DFT results

Sc3GeS2, thin film exposing the (001) face, about 11 Å thick ({110} on the underlying cubic axes), with Y for the outermost Sc / DFT (LDA) / work function φ: 2.72 eV
rutile VO2 in P42/mnm, (110) surface, 6.4 Å film / PBEsol+SOC / work function φ: 5.32 eV; vs expt.: VO2 (P21/c): work function = 4.81 eV
Y4Au3Zn(110) slab in No. 123, 12.6 Å film / DFT-PBEsol / work function φ: 3.44 eV
Sc3Se, (001) film, about 8 Å thick, with In for the outermost Sc / PBEsol+SOC / work function φ: 3.94 eV
OsSbTe(001) slab in No. 14, 9.2 Å film / DFT-r2SCAN (remark: doubtful) / work function φ: 4.74 eV
Pt2Cu(001) slab in No. 139, 5.6 Å film / DFT-r2SCAN / work function φ: 5.77 eV
Sc5Si3 in I4/mcm, (101) surface, 11.9 Å film / rev-vdW-DF2 / work function φ: 3.54 eV
MgCoB(100) slab in No. 129, 10.5 Å film / DFT-HSE06 / work function φ: 4.17 eV
Ru2Co5, (0001) film, about 14 Å thick ({111} on the underlying cubic axes), with Ir for the outermost Ru / DFT-HSE06 / work function φ: 5.52 eV
MgLaIrSi2(100) slab in No. 119, 8.2 Å film / N12 / work function φ: 3.38 eV
Ba2As(100) slab in No. 139, 4.9 Å film / optB88-vdW / work function φ: 2.29 eV
Fe4CoAl(110) slab in No. 123, 7.9 Å film / DFT-r2SCAN / work function φ: 4.77 eV
IrPt8(001) slab in No. 139, 7.8 Å film / optPBE-vdW / work function φ: 5.84 eV
Co4Pt5Ni(110) slab in No. 123, 7.5 Å film / DFT-HSE06 (remark: doubtful: the cells may be in different spin or electronic states, so their differences needn't come from the stated change) / work function φ: 4.80 eV
CaPt2GaSi(100) slab in No. 129, 4.1 Å film / HSE12s / work function φ: 3.75 eV
MnSeTe in P3m1, sheet, 2 layers / SCAN+rVV10 (remark: doubtful) / work function φ: 4.80 eV
Y5PdAl4(110) slab in No. 123, 7.5 Å film / DFT-r2SCAN / work function φ: 3.65 eV
Cu2TiTe3, freestanding sheet / DFT-r2SCAN / work function φ: 4.53 eV
Sr4In2Ga(10-11) slab in No. 166, 14.3 Å film / DFT-PBEsol / work function φ: 2.88 eV
Mg3ZnAl3(10-11) slab in No. 176, 7.7 Å film / AM05 / work function φ: 3.56 eV
PdGa3, (100) film, about 8 Å thick, with Al for the outermost Ga / DFT-PBEsol / work function φ: 4.10 eV
V5Mo7(100) slab in No. 12, 19.4 Å film / HSE12s / work function φ: 4.65 eV
Ca2Pt2In(100) slab in No. 15, 14.5 Å film / r2SCAN+SOC / work function φ: 3.29 eV
SrZn3(100) slab in No. 59, 8.6 Å film / DFT-HSE06 / work function φ: 3.27 eV